Simulation summary

[PBEsol+SOC] TaV2Ga (P4/mmm): density of states within about 0.4 eV of the Fermi level = 0.863 states/eV per atom
[SevenNet-0 (machine-learned potential)] InGa2AlP4 (I-4), neutral indium-on-gallium antisite defect (site 1 of 2), 40-atom cell, μ_i = μ_i(pure element): formation energy = 0.56 eV
[DFT (r2SCAN)] Pd3Zn2O8 (C2/m), neutral zinc-on-palladium antisite defect (site 1 of 2), 26-atom simulation cell: mean outward shift of the defect site's first shell of neighbours = 0.046 Å, largest shift of a host atom = 0.089 Å
[HSEsol+SOC] HfZrMoZn(110) slab (F-43m), film 4.7 angstroms in thickness: work function = 4.16 eV
[DFT-PBEsol] SrMgZnF6 (P312): static dielectric constant = 6.9
[TASK] Rb2NaMnH6 (P-3m1), neutral rubidium monovacancy, 60-atom simulation cell: net spin moment of the cell = 23 μB
[HSE03] Pb4SnTe5(100) slab (Immm), film 9.1 angstroms in thickness: ionization energy = 4.78 eV
[EV93] alpha-copper(II) orthovanadate, substitutional tungsten impurity at the vanadium site, substitution level 1/4 (remark: doubtful: the moment doesn't fit the electron count, so bands are partly filled on this k-mesh): net spin moment of the cell = 3.567 μB, largest spin moment on one atom = 0.580 μB
[DFT (LDA)] SrNi2Si2 (I4/mmm): density of states within about 0.2 eV of the Fermi level = 0.590 states/eV per atom
[PBEsol+DMFT] Ni3Ge2 (R-3m): largest lasting moment of a d shell in the paramagnet = 0.064 μB, largest instantaneous moment of a d shell = 0.995 μB, mass enhancement of the quasiparticles = 1.283
[mBEEF] Ta2CrRu3 (R-3m) (remark: doubtful: it includes the strain energy of another functional's geometry): formation energy = -0.10 eV/atom
[MACE-MPA-0 (machine-learned potential)] Cu2ZnGeTe4 (I-4), Sn substituting for Cu (site 1 of 2), 1 in 10: substitution energy = 0.78 eV
[optPBE-vdW] Ba4SbI5 (C2/m) (remark: doubtful: it includes the strain energy of another functional's geometry): formation energy = -1.94 eV/atom
[rVV10] ZnPS3 (R-3), nanosheet, 2 monolayers: electron affinity = 4.40 eV
[LC-ωPBE] wurtz-stannite Ag2CdGeS4, substitutional silicon impurity at the germanium site, substitution level 1/4: calculated widest gap near the Fermi level = 6.837 eV, calculated gap between filled and empty levels = 6.837 eV; vs lab value: undoped Ag2CdGeS4 (orthorhombic, Pna2_1, Pna21): band gap = 2.32 eV
[SOGGA11] Mg2BiN (R-3m), neutral bismuth self-interstitial, 28-atom cell, μ_i = μ_i(pure element) (remark: doubtful: it includes the strain energy of another functional's geometry): formation energy = 5.55 eV